Calculated properties

| compound | symmetry | system | functional | remark | result |
|---|---|---|---|---|---|
| MgAuAgIn | F4̄3m | same cell size and shape as MgIrAgIn | SCAN | - | mean density of states in a window of roughly ±0.2 eV centred on E_F 0.193 states/eV per atom; mean Fermi velocity ⟨v_F⟩ 14.49 10⁵ m/s |
| Ca3GaO | Pm-3m | +1.6% biaxial strain in the (001) plane | DFT (LDA) | - | mean density of states in a window of roughly ±0.2 eV centred on E_F 0.753 states/eV per atom |
| Sc₂RuPt | P4/mmm | (100) in-plane biaxial strain of +3%, no out-of-plane cell relaxation | DFT-HSE06 | doubtful | mean density of states in a window of roughly ±0.2 eV centred on E_F 0.188 states/eV per atom; mean Fermi velocity ⟨v_F⟩ 6.680 10⁵ m/s |
| Au₂Cu | I4/mcm | - | DFT-HSE06 | doubtful | mean density of states in a window of roughly ±0.2 eV centred on E_F 0.281 states/eV per atom |
| MoAu₃Zn₂ | P4/mmm | same cell size and shape as MoRh₃Zn₂ | DFT-HSE06 | - | mean density of states in a window of roughly ±0.2 eV centred on E_F 0.347 states/eV per atom |
| PdAg₅ | Cmmm | (100) in-plane biaxial strain of +2.4%, no out-of-plane cell relaxation | DFT-r2SCAN | - | mean density of states in a window of roughly ±0.2 eV centred on E_F 0.248 states/eV per atom; energy relative to the unstrained structure 13.43 meV per atom; mean in-plane stress σ_∥ (positive = tensile) 4.998 GPa |
| PtCoO₂ | R3̄m | +0.75% shear, axes [0001] and [112̄0] | DFT-PBEsol | - | mean density of states in a window of roughly ±0.2 eV centred on E_F 0.176 states/eV per atom; mean Fermi velocity ⟨v_F⟩ 6.272 10⁵ m/s; direction-averaged Drude plasma frequency 4.585 eV; ρ × λ (directional average) 21.54 10⁻¹⁶ Ω m²; energy relative to the unstrained structure 0.150 meV per atom; τ 0.634 GPa |
| BaCaMg | I4mm | same cell size and shape as BaCaZn | DFT-r2SCAN | - | mean density of states in a window of roughly ±0.2 eV centred on E_F 1.059 states/eV per atom; mean Fermi velocity ⟨v_F⟩ 3.368 10⁵ m/s; direction-averaged Drude plasma frequency 3.399 eV; free-carrier plasma energy in the ab plane 3.453 eV; Drude plasma energy ħω_p along the c axis 3.289 eV; ρ × λ (directional average) 18.14 10⁻¹⁶ Ω m² |
| YSnN₂ | R3̄m | - | DFT (LDA) | - | mean density of states in a window of roughly ±0.2 eV centred on E_F 0.718 states/eV per atom; mean Fermi velocity ⟨v_F⟩ 2.877 10⁵ m/s |
| Y2AgSi | Fm-3m | - | DFT-PBEsol | - | mean density of states in a window of roughly ±0.2 eV centred on E_F 0.842 states/eV per atom; mean Fermi velocity ⟨v_F⟩ 2.637 10⁵ m/s; Voigt–Reuss–Hill shear modulus 32.63 GPa; aggregate Young's modulus Y (VRH) 86.43 GPa; second-order elastic constant C11 110.2 GPa; second-order elastic constant C12 68.04 GPa |
| NbRh2Al3 | P4/mmm | -2% biaxial strain in the (001) plane | OFR2 | - | mean density of states in a window of roughly ±0.2 eV centred on E_F 0.403 states/eV per atom; energy relative to the unstrained structure 10.91 meV per atom; mean in-plane stress σ_∥ (positive = tensile) -5.618 GPa |
| WPt₅Al₄ | P4/mmm | - | DFT-r2SCAN | - | mean density of states in a window of roughly ±0.2 eV centred on E_F 0.492 states/eV per atom |
| RuGe₂ | C2/m | at 10 GPa | r2SCAN+SOC | doubtful: the average over energy may be far from the value at the Fermi level itself, and can even change the other way | mean density of states in a window of roughly ±0.2 eV centred on E_F 0.159 states/eV per atom |
| LaPtGe3 | I4mm | - | HSE12s | - | mean density of states in a window of roughly ±0.2 eV centred on E_F 0.201 states/eV per atom; Voigt–Reuss–Hill shear modulus 45.46 GPa; aggregate Young's modulus Y (VRH) 119.6 GPa; second-order elastic constant C11 155.6 GPa; second-order elastic constant C12 96.33 GPa; second-order elastic constant C13 74.24 GPa |
| Sc₄PAsBi₂ | P2/m | +1.8% shear, axes [010] and [001] | DFT (LDA) | - | mean density of states in a window of roughly ±0.2 eV centred on E_F 0.336 states/eV per atom; energy relative to the unstrained structure 1.077 meV per atom; τ 0.867 GPa |
| RhCuTe₄ | P2/m | -1.6% axial strain in the [100] direction | DFT-HSE06 | - | mean density of states in a window of roughly ±0.2 eV centred on E_F 0.238 states/eV per atom |
| BaTiMnAs2O | Pmmm | - | DFT-r2SCAN | - | mean density of states in a window of roughly ±0.2 eV centred on E_F 0.454 states/eV per atom; spin polarisation of the electronic states near the Fermi level -5.87 %; largest local magnetic moment (spin contribution) 3.606 Bohr magnetons |
| V₂Mn | I4/mmm | biaxially strained by -0.5% in the (110) plane | DFT-r2SCAN | - | mean density of states in a window of roughly ±0.2 eV centred on E_F 0.463 states/eV per atom; mean Fermi velocity ⟨v_F⟩ 5.167 10⁵ m/s; energy relative to the unstrained structure 0.675 meV per atom; mean in-plane stress σ_∥ (positive = tensile) -1.880 GPa |
| Rh2IrAl3 | P4/mmm | - | optB88-vdW | - | mean density of states in a window of roughly ±0.2 eV centred on E_F 0.331 states/eV per atom |
| Ti4SiCN2 | Pmm2 | - | rMS-RPBEl | doubtful: the average over energy may be far from the value at the Fermi level itself, and can even change the other way | mean density of states in a window of roughly ±0.2 eV centred on E_F 0.413 states/eV per atom |
| vanadium(II) oxide | P6̄2m | - | BLYP | - | mean density of states in a window of roughly ±0.2 eV centred on E_F 0.963 states/eV per atom; spin polarisation of the electronic states near the Fermi level 55.00 %; largest local magnetic moment (spin contribution) 0.860 Bohr magnetons |
| BaCrNiAs₂ | I4̄m2 | at 4 GPa | DFT-HSE06 | doubtful | mean density of states in a window of roughly ±0.2 eV centred on E_F 0.178 states/eV per atom; spin polarisation of the electronic states near the Fermi level 99.99 %; largest local magnetic moment (spin contribution) 3.253 Bohr magnetons |
| ZrAlC₂ | P4/mmm | - | BEEF-vdW | - | mean density of states in a window of roughly ±0.2 eV centred on E_F 0.619 states/eV per atom; mean Fermi velocity ⟨v_F⟩ 4.440 10⁵ m/s |
| TiMoGe₄ | C2/m | same cell size and shape as VMoGe₄ | GAM | - | mean density of states in a window of roughly ±0.2 eV centred on E_F 0.317 states/eV per atom |
| IrC | P6₃/mmc | - | rMS-RPBEl | - | mean density of states in a window of roughly ±0.2 eV centred on E_F 0.754 states/eV per atom; mean Fermi velocity ⟨v_F⟩ 3.736 10⁵ m/s |
| tantalum(IV) selenide | R3̄m | biaxially strained by +2% in the (0001) plane | revTPSS | - | mean density of states in a window of roughly ±0.2 eV centred on E_F 0.606 states/eV per atom; mean Fermi velocity ⟨v_F⟩ 4.521 10⁵ m/s |
| NbRuIrCo | Pmmm | at 6 GPa | DFT-PBEsol | - | mean density of states in a window of roughly ±0.2 eV centred on E_F 0.817 states/eV per atom; mean Fermi velocity ⟨v_F⟩ 4.225 10⁵ m/s |
| Ni₂CuAl | P4/mmm | - | SOGGA11 | - | mean density of states in a window of roughly ±0.2 eV centred on E_F 0.326 states/eV per atom; mean Fermi velocity ⟨v_F⟩ 3.818 10⁵ m/s |
| CuAl | Pm3̄m | - | DFT-PBEsol | - | mean density of states in a window of roughly ±0.2 eV centred on E_F 0.323 states/eV per atom; mean Fermi velocity ⟨v_F⟩ 8.804 10⁵ m/s |
| SrNiSn₂Si | I4mm | - | optB86b-vdW | - | mean density of states in a window of roughly ±0.2 eV centred on E_F 0.313 states/eV per atom |
| Sc4SiSe3 | I4/mmm | -1% uniaxial strain along [100] | DFT-PBEsol | - | mean density of states in a window of roughly ±0.2 eV centred on E_F 0.400 states/eV per atom; energy relative to the unstrained structure 1.310 meV per atom; uniaxial tensile stress (negative in compression) -2.228 GPa |
| NiAu8 | I4/mmm | - | DFT-PBEsol | - | mean density of states in a window of roughly ±0.2 eV centred on E_F 0.384 states/eV per atom; Voigt–Reuss–Hill shear modulus 24.95 GPa; aggregate Young's modulus Y (VRH) 71.53 GPa; second-order elastic constant C11 213.4 GPa; second-order elastic constant C12 150.9 GPa; second-order elastic constant C13 171.7 GPa |